Computed values

HSE run on Al_Mo point defect in suspended monolayer 2H-MoS2 (remark: not checked against measurements) finished: formation energy when neutral (from fcc Al and bcc Mo) = 3.44 eV